1. sapphire (Al2O3), Mg atom occupying an Al lattice site (MgAl), using elemental reference phases for the atomic chemical potentials: r2SCAN with HSE06 band edges (remark: not checked against measurements) E_form (EF at midgap) 1.10 eV, q minimizing the formation energy E_f(q) at EF = Eg/2 above the VBM -1 e